When trigonal Al₄Li₉Sn₅ (P3̄m1) is calculated with DFT-r2SCAN, the plasma frequency is 3.36 eV, the root-mean-square Fermi velocity is 6.38 ×10⁵ m/s, the λ × ρ_0 is 29.1 ×10⁻¹⁶ Ω m², the minimum plasma frequency is 3.11 eV, the largest principal plasma frequency is 3.48 eV and the resistivity–mean free path product along the best axis is 28.0 ×10⁻¹⁶ Ω m².
When orthorhombic AsPVW (Pmn2₁) is calculated with DFT-r2SCAN, the plasma frequency is 1.68 eV, the root-mean-square Fermi velocity is 1.97 ×10⁵ m/s, the λ × ρ_0 is 36.7 ×10⁻¹⁶ Ω m², the minimum plasma frequency is 1.55 eV, the largest principal plasma frequency is 1.85 eV and the resistivity–mean free path product along the best axis is 32.0 ×10⁻¹⁶ Ω m².
We ran DFT-r2SCAN on tetragonal CoGeLaSi₂ (I4mm) and found that its plasma frequency is 3.44 eV, its root-mean-square Fermi velocity is 4.68 ×10⁵ m/s, its λ × ρ_0 is 20.7 ×10⁻¹⁶ Ω m², its minimum plasma frequency is 3.18 eV, its largest principal plasma frequency is 3.56 eV and its resistivity–mean free path product along the best axis is 20.1 ×10⁻¹⁶ Ω m².
We ran DFT-r2SCAN on ScNi2In (P63/mmc) and found that its plasma frequency is 3.89 eV, its root-mean-square Fermi velocity is 3.74 ×10⁵ m/s, its λ × ρ_0 is 12.9 ×10⁻¹⁶ Ω m², its minimum plasma frequency is 3.38 eV, its largest principal plasma frequency is 4.75 eV and its resistivity–mean free path product along the best axis is 9.17 ×10⁻¹⁶ Ω m².
We ran DFT-r2SCAN on hexagonal Mn₅Si₃ and found that its plasma frequency is 3.26 eV, its root-mean-square Fermi velocity is 3.87 ×10⁵ m/s, its λ × ρ_0 is 19.8 ×10⁻¹⁶ Ω m², its minimum plasma frequency is 3.01 eV, its largest principal plasma frequency is 3.71 eV and its resistivity–mean free path product along the best axis is 14.9 ×10⁻¹⁶ Ω m².
When Ti5Mn2Ga (I4/mmm) is calculated with DFT-r2SCAN, the plasma frequency is 2.35 eV, the root-mean-square Fermi velocity is 2.13 ×10⁵ m/s, the λ × ρ_0 is 22.1 ×10⁻¹⁶ Ω m², the minimum plasma frequency is 2.12 eV, the largest principal plasma frequency is 2.46 eV and the resistivity–mean free path product along the best axis is 20.0 ×10⁻¹⁶ Ω m².
We ran r2SCAN+rVV10 on rhombohedral Cs₅PtSb₂ (R3̄m) and found that its plasma frequency is 0.85 eV, its root-mean-square Fermi velocity is 1.48 ×10⁵ m/s, its λ × ρ_0 is 110 ×10⁻¹⁶ Ω m², its minimum plasma frequency is 0.75 eV, its largest principal plasma frequency is 1.01 eV and its resistivity–mean free path product along the best axis is 79.7 ×10⁻¹⁶ Ω m².
We ran DFT-r2SCAN on monoclinic MnPtZn₄ (P2₁/m) and found that its plasma frequency is 3.80 eV, its root-mean-square Fermi velocity is 5.28 ×10⁵ m/s, its λ × ρ_0 is 19.9 ×10⁻¹⁶ Ω m², its minimum plasma frequency is 2.50 eV, its largest principal plasma frequency is 4.84 eV and its resistivity–mean free path product along the best axis is 13.3 ×10⁻¹⁶ Ω m².
When AgTa2Te4 (Pm) is calculated with r2SCAN+rVV10, the plasma frequency is 1.96 eV, the root-mean-square Fermi velocity is 3.13 ×10⁵ m/s, the λ × ρ_0 is 41.7 ×10⁻¹⁶ Ω m², the minimum plasma frequency is 1.46 eV, the largest principal plasma frequency is 2.62 eV and the resistivity–mean free path product along the best axis is 25.4 ×10⁻¹⁶ Ω m².
When tetragonal Mo₅Ta (P4/mmm) is calculated with DFT-r2SCAN, the plasma frequency is 7.15 eV, the root-mean-square Fermi velocity is 8.05 ×10⁵ m/s, the λ × ρ_0 is 8.17 ×10⁻¹⁶ Ω m², the minimum plasma frequency is 6.92 eV, the largest principal plasma frequency is 7.26 eV and the resistivity–mean free path product along the best axis is 8.16 ×10⁻¹⁶ Ω m².
When trigonal Ag₇Al₂ (P3̄m1) is calculated with DFT-r2SCAN, the plasma frequency is 8.37 eV, the root-mean-square Fermi velocity is 13.2 ×10⁵ m/s, the λ × ρ_0 is 9.44 ×10⁻¹⁶ Ω m², the minimum plasma frequency is 7.88 eV, the largest principal plasma frequency is 8.61 eV and the resistivity–mean free path product along the best axis is 8.88 ×10⁻¹⁶ Ω m².
We ran DFT-r2SCAN on Nb4Ir5In (P4/mmm) and found that its plasma frequency is 6.24 eV, its root-mean-square Fermi velocity is 5.90 ×10⁵ m/s, its λ × ρ_0 is 7.96 ×10⁻¹⁶ Ω m², its minimum plasma frequency is 5.33 eV, its largest principal plasma frequency is 6.65 eV and its resistivity–mean free path product along the best axis is 6.93 ×10⁻¹⁶ Ω m².
When tetragonal Al₂MoV₅ (I4/mmm) is calculated with DFT-r2SCAN, the plasma frequency is 2.63 eV, the root-mean-square Fermi velocity is 2.56 ×10⁵ m/s, the λ × ρ_0 is 19.5 ×10⁻¹⁶ Ω m², the minimum plasma frequency is 1.98 eV, the largest principal plasma frequency is 2.91 eV and the resistivity–mean free path product along the best axis is 16.7 ×10⁻¹⁶ Ω m².
We ran DFT-r2SCAN on Ba2MgIn2 (C2/m) and found that its plasma frequency is 2.18 eV, its root-mean-square Fermi velocity is 3.17 ×10⁵ m/s, its λ × ρ_0 is 34.6 ×10⁻¹⁶ Ω m², its minimum plasma frequency is 1.81 eV, its largest principal plasma frequency is 2.58 eV and its resistivity–mean free path product along the best axis is 25.4 ×10⁻¹⁶ Ω m².
When V8WMo4 (Cm) is calculated with DFT-r2SCAN, the plasma frequency is 3.43 eV, the root-mean-square Fermi velocity is 2.64 ×10⁵ m/s, the λ × ρ_0 is 12.6 ×10⁻¹⁶ Ω m², the minimum plasma frequency is 2.67 eV, the largest principal plasma frequency is 4.48 eV and the resistivity–mean free path product along the best axis is 8.08 ×10⁻¹⁶ Ω m².
We ran DFT-r2SCAN on tetragonal AmEuO₈V₂ (I4̄m2) and found that its plasma frequency is 0.31 eV, its root-mean-square Fermi velocity is 0.23 ×10⁵ m/s, its λ × ρ_0 is 144 ×10⁻¹⁶ Ω m², its minimum plasma frequency is 0.19 eV, its largest principal plasma frequency is 0.47 eV and its resistivity–mean free path product along the best axis is 69.0 ×10⁻¹⁶ Ω m².
We ran DFT-r2SCAN on CaSc5Ga6 (C2/m) and found that its plasma frequency is 3.24 eV, its root-mean-square Fermi velocity is 4.01 ×10⁵ m/s, its λ × ρ_0 is 20.9 ×10⁻¹⁶ Ω m², its minimum plasma frequency is 3.03 eV, its largest principal plasma frequency is 3.39 eV and its resistivity–mean free path product along the best axis is 17.3 ×10⁻¹⁶ Ω m².
We ran DFT-r2SCAN on orthorhombic AuZn₂ (Pnma) and found that its plasma frequency is 7.69 eV, its root-mean-square Fermi velocity is 11.6 ×10⁵ m/s, its λ × ρ_0 is 10.1 ×10⁻¹⁶ Ω m², its minimum plasma frequency is 6.71 eV, its largest principal plasma frequency is 8.59 eV and its resistivity–mean free path product along the best axis is 8.69 ×10⁻¹⁶ Ω m².
We ran DFT-r2SCAN on Ba3In8Sn3 (Immm) and found that its plasma frequency is 3.45 eV, its root-mean-square Fermi velocity is 6.24 ×10⁵ m/s, its λ × ρ_0 is 27.6 ×10⁻¹⁶ Ω m², its minimum plasma frequency is 3.07 eV, its largest principal plasma frequency is 3.78 eV and its resistivity–mean free path product along the best axis is 22.8 ×10⁻¹⁶ Ω m².
We ran DFT-r2SCAN on monoclinic Cu₂Ni₄Si₇ (C2/m) and found that its plasma frequency is 4.14 eV, its root-mean-square Fermi velocity is 7.53 ×10⁵ m/s, its λ × ρ_0 is 22.9 ×10⁻¹⁶ Ω m², its minimum plasma frequency is 2.44 eV, its largest principal plasma frequency is 5.91 eV and its resistivity–mean free path product along the best axis is 11.6 ×10⁻¹⁶ Ω m².
We ran DFT-r2SCAN on ZnIn (Pm-3m) and found that its plasma frequency is 12.05 eV, its root-mean-square Fermi velocity is 17.4 ×10⁵ m/s and its λ × ρ_0 is 6.02 ×10⁻¹⁶ Ω m².
We ran DFT-r2SCAN on orthorhombic Ag₂AlSr (Pnma) and found that its plasma frequency is 2.88 eV, its root-mean-square Fermi velocity is 4.92 ×10⁵ m/s, its λ × ρ_0 is 31.8 ×10⁻¹⁶ Ω m², its minimum plasma frequency is 1.85 eV, its largest principal plasma frequency is 3.73 eV and its resistivity–mean free path product along the best axis is 20.4 ×10⁻¹⁶ Ω m².
We ran DFT-r2SCAN on monoclinic Fr₂SbTl₃ (C2/c) and found that its plasma frequency is 2.08 eV, its root-mean-square Fermi velocity is 4.48 ×10⁵ m/s, its λ × ρ_0 is 58.3 ×10⁻¹⁶ Ω m², its minimum plasma frequency is 0.45 eV, its largest principal plasma frequency is 3.43 eV and its resistivity–mean free path product along the best axis is 22.9 ×10⁻¹⁶ Ω m².
We ran DFT-r2SCAN on orthorhombic Au₂GeSr (Cmcm) and found that its plasma frequency is 3.59 eV, its root-mean-square Fermi velocity is 5.61 ×10⁵ m/s, its λ × ρ_0 is 23.1 ×10⁻¹⁶ Ω m², its minimum plasma frequency is 2.67 eV, its largest principal plasma frequency is 4.50 eV and its resistivity–mean free path product along the best axis is 16.6 ×10⁻¹⁶ Ω m².